Calculated properties

| crystal | symmetry | system | theory | result |
|---|---|---|---|---|
| ilmenite-type CaSnO3 | - | (0001) plane strained biaxially by +1% | rigid-ion Morse (force field) | E_strain 2.263 meV/atom; average in-plane normal stress (+ tensile, − compressive) 2.683 GPa |
| Na2LiAg3C6 | R32, rhombohedral | uniaxial [11-20] strain of +0.75% | PET-MAD-S 1.6 (machine-learned potential) | E_strain -0.005 meV/atom; uniaxial tensile stress (negative in compression) 0.055 GPa |
| AgHg2GaTe4 | I-42m, tetragonal | (001) biaxial strain, ε∥ = +2.4%, ε⊥ = 0 | r²SCAN+D3(BJ)-ATM+SOC | E_strain 10.53 meV/atom; average in-plane normal stress (+ tensile, − compressive) 2.055 GPa |
| Cd2HfO4 | C2/m, monoclinic | (001) plane strained biaxially by +0.75% | DFT-PBEsol | E_strain 0.628 meV/atom; average in-plane normal stress (+ tensile, − compressive) 0.980 GPa |
| TiO2(B) | - | uniaxial [001] strain of +1% | DFT-PBEsol | E_strain 0.744 meV/atom; uniaxial tensile stress (negative in compression) 2.011 GPa |
| Sb2SnSe5 | P1, triclinic | (001) plane strained biaxially by -2.4% | SevenNet-l3i5+D3(BJ) (machine-learned potential) | E_strain 2.455 meV/atom; average in-plane normal stress (+ tensile, − compressive) -0.531 GPa |
| Mg2CdZn2O5 | R-3m | +1.5% uniaxial strain along [1-100], other dimensions held | BEEF-vdW | E_strain 1.626 meV/atom; uniaxial tensile stress (negative in compression) 3.571 GPa |
| Cd2ZnSeTe2 | I-4m2, tetragonal | +2.4% shear deformation between [001] and [100] | PET-OMat-S+D3(BJ) (machine-learned potential) | E_strain 1.130 meV/atom; shearing stress 0.515 GPa |